YCuB4 (Cmmm, no. 65) by PBE → calculated bandgap energy 0.00 eV
layered perovskite Rb2La2Ti3O10 by HSE06 → calculated bandgap energy 3.51 eV
Sn2Mo3O8 (R3m) by r2SCAN+rVV10 → calculated bandgap energy 1.31 eV
NbGaAl2 (I-4m2, no. 119) by r²SCAN → calculated bandgap energy 0.00 eV
CoFe3Al2O8 (C222_1, no. 20) by r2SCAN+U → calculated bandgap energy 0.76 eV
CuAu(CN)2 (P6/mmm, no. 191) by PBEsol → calculated bandgap energy 0.76 eV
NH4SnI3 (R3m) by r²SCAN → calculated bandgap energy 0.76 eV
CuInCr4S8 (F-43m) by r²SCAN → calculated bandgap energy 1.05 eV
CuHgI3 (C222_1, no. 20) by r2SCAN+rVV10 → calculated bandgap energy 0.92 eV
ordered Mg0.5Zn0.5Po (P-4m2, no. 115) by HSE06 → calculated bandgap energy 1.05 eV
AgIn3As2Te2 (P-4m2, no. 115) by HSE06 → calculated bandgap energy 0.42 eV
Hf4Os5Sn (R-3m, no. 166) by HSE06 → calculated bandgap energy 0.75 eV
Hg2O (P2_1/c, no. 14) by HSE06 → calculated bandgap energy 0.87 eV
cadmium dolomite (Mg0.5Cd0.5CO3) by HSE06 → calculated bandgap energy 5.62 eV
CsReCl4 (P4/mmm, no. 123) by r2SCAN+rVV10 → calculated bandgap energy 1.63 eV
GaBr (Pnma) by HSE06 → calculated bandgap energy 1.63 eV